Simulation summary

compound & case & theory & remark & adsorption energy of the pre-reaction complex (negative if exothermic) [eV] & E$_{rxn}$ (product minus isolated reactants) [eV] \\
\hline
F-terminated α-cristobalite SiO$_2$(101) (4.9 F nm⁻²) & etch step (*O)2SiF2 + CHF3(g) → (*O)SiF3 + *OCHF2 (CHF3 breaking the Si-O back bond; once the site has reacted with 1 HF), 1.63 nm² surface cell & HSE06-D3(BJ)//r2SCAN+rVV10 with a ωB97M-V cluster correction & not checked against measurements & -0.20 & 0.20 \\